NaAgN$_2$O$_4$ [Cm], C on the N site (site 2 of 2), 25% C-doped / GGA-PBE / lattice constant a 8.348 Å / lattice constant b 3.681 Å / lattice constant c 8.352 Å / mean distance from the doped site to its 2 nearest neighbours 1.242 Å / change in volume per atom 4.365 %
PtCrSb$_2$ [P$\bar{3}$m1], (10$\bar{1}$0)-oriented surface, 14.3 Å thick layer / GGA-PBEsol / magnetic moment 0.80 μB per atom
HfTi$_2$Si$_3$C$_6$ [Cm], (010)-oriented surface, 14.5 Å thick layer / GGA-PBE / ionization energy 4.19 eV
SnSSe [Cm], two-dimensional crystal, 2L / HSE06 / theoretical smallest direct gap 1.538 eV
RuNiGeSi [P2$_1$], (001)-oriented surface, 9.4 Å thick layer / GGA-PBEsol / mean distance to the nearest neighbour 2.355 Å / distance between the film's outermost nuclei 8.523 Å / shortest distance between two atoms 2.271 Å
ordered Ge$_{0.375}$Sn$_{0.625}$ [Cm] / SevenNet-l3i5 (machine-learned potential) / volume 30.9 Å³ per atom
C15 ScAl$_2$ [Fd$\bar{3}$m], neutral Al vacancy, 24-atom supercell / GGA-PBEsol (remark: doubtful) / density of states within about 0.4 eV of the Fermi level 0.706 states/eV per atom
Mg$_2$SnO$_4$ (magnesium orthostannate) [Pbam], (100)-oriented surface, 7.8 Å thick layer / HSE06 / theoretical smallest direct gap 3.351 eV
Fe$_3$Ni$_2$ [C2/m] / EAM (force field) / volume 11.1 Å³ per atom
In$_3$P$_2$As [P3m1], (11$\bar{2}$0)-oriented surface, 6.3 Å thick layer / HSE06@PBE / theoretical band gap 1.19 eV
delta′-niobium nitride [P6$_3$/mmc], (10$\bar{1}$0)-oriented surface, 10.3 Å thick layer / GGA-PBEsol / density of states within about 0.2 eV of the Fermi level 0.495 states/eV per atom
HfZrGe$_2$O$_8$ [I$\bar{4}$] / GGA-PBE / lattice constant a 4.911 Å / lattice constant c 10.65 Å / density 7.021 g/cm³ / mean distance to the nearest neighbour 1.862 Å / mean distance from Ge to its 4 nearest neighbours 1.805 Å
SnSiGe$_4$C$_6$ [Cm] / r²SCAN / formation energy 0.33 eV per atom
W$_2$Mo$_2$STe$_7$ [Pm], neutral Te vacancy (site 6 of 7), 24-atom simulation cell, with respect to the elemental phases / rev-vdW-DF2 / formation energy 2.60 eV
Lu2O3, (0001) film, about 12 Å thick, with Se for the outermost O / LAK / ionization energy 6.29 eV
Ta3Nb [Fm-3m], neutral Ta-on-Nb antisite, 32-atom cell, Nb-rich / GGA-PBEsol / formation energy -0.01 eV
Cs [Fm-3m], (110) surface, 8.1 Å film / MACE-MPA-0 (machine-learned potential) / surface energy 0.00 J/m²
Mg$_2$SnZn$_3$S$_3$Se$_3$ [P31m], (10$\bar{1}$0)-oriented surface, 6.0 Å thick layer / r²SCAN / ionization energy 5.10 eV
ZrRuP (zirconium ruthenium phosphide) [P31m] / AM05 / density of states within about 0.4 eV of the Fermi level 0.536 states/eV per atom
ErYFe$_4$ [F$\bar{4}$3m], Lu on the Er site, 1 out of 4 / GGA-PBE / lattice constant a 7.224 Å / mean distance from the doped site to its 16 nearest neighbours 3.018 Å / change in volume per atom -0.391 %
CoNiAl$_2$ [I4/mmm] / GGA-PBE / volume 11.9 Å³ per atom
2H-gallium(II) sulfide / LDA / electron effective mass 0.17 electron masses
TiP-type HfP [P63/mmc], (11-20) surface, 7.3 Å film / GGA-PBEsol / work function 4.09 eV
fluorite-type nickel disilicide, (110)-oriented surface, 5.7 Å thick layer / MACE-MPA-0 (machine-learned potential) / surface energy 1.21 J/m²
CuI [P3m1], Te substituting for I (site 3 of 6), 16.7% Te / PBE+D3(BJ) / lattice constant a 4.022 Å / lattice constant c 21.16 Å / mean distance from the doped site to its 4 nearest neighbours 2.587 Å / change in volume per atom -1.855 %
HfMoAs4 [Cm], (010) surface, 6.7 Å film / GGA-PBEsol / work function 4.52 eV
GaN (gallium nitride), (10$\bar{1}$0)-cut slab, thickness of about 8 Å, with substitution of the outermost Ga by B / GGA-PBEsol / theoretical band gap 2.07 eV
In$_4$N$_3$P [P$\bar{4}$3m], neutral P self-interstitial, 32-atom simulation cell, with respect to the elemental phases / r²SCAN / formation energy 1.77 eV
Mg4AsBr3Cl2 [P-62m] / GGA-PBEsol (remark: doubtful) / hole mass (harmonic mean over directions) 2.630 m_e
BaSr$_2$Zr$_2$Nb$_2$O$_{12}$ [R3m] / SevenNet-l3i5 (machine-learned potential) / highest zone-centre vibration of the computed cell 852.9 cm⁻¹
HfTe$_2$ (hafnium ditelluride) [P$\bar{3}$m1], two-dimensional crystal, 3L / optB88-vdW / theoretical band gap 0.00 eV
ordered Mg$_{0.5}$Zn$_{0.5}$Se [P6$_3$mc], (10$\bar{1}$0)-oriented surface, 7.2 Å thick layer / PBE0@PBE / theoretical band gap 3.49 eV